reaction 3 Ir(Me-amd)(CO)2(g) + 10 SiH3Cl(g) → Ir3Si5(s) + 3 CH3CHNCH3(g) + 5 SiCl2(g) + 3 HCN(g) + 6 CO(g) + 33/2 H2(g), Me-amd: N,N'-dimethylacetamidinate; optB88-vdW//rev-vdW-DF2 (remark: this method missed its lab check, putting depositions too far uphill); reaction energy from total electronic energies: 10.53 eV; Gibbs reaction energy at 200 °C, all gases at 1 bar each: -3.64 eV; Gibbs reaction energy at 300 °C, all gases at 1 bar each: -6.21 eV; Gibbs reaction energy at 400 °C, all gases at 1 bar each: -8.79 eV
clean Si0.75Ge0.25(001)-2×1, strained to the lattice of Si (−1.0%), reaction AsH3(g) → AsH2* + H* (dissociative adsorption) at the two atoms of one dimer (bare Ge and bare Ge), 2.36 nm² cell; transition-state theory on RPBE//r2SCAN+rVV10 (remark: r2SCAN+rVV10 missed its lab check on barriers; one random arrangement of the alloy); common logarithm of the barrier-crossing frequency per free site, in s⁻¹, from the gas at 1 Torr and 400 °C: -1.6; common logarithm of the barrier-crossing frequency per free site, in s⁻¹, from the gas at 1 Torr and 600 °C: -0.7; common logarithm of the barrier-crossing frequency per free site, in s⁻¹, from the gas at 1 Torr and 800 °C: 0.0; common logarithm of the barrier-crossing frequency per free site, in s⁻¹, from the gas at 1 Torr and 1000 °C: 0.5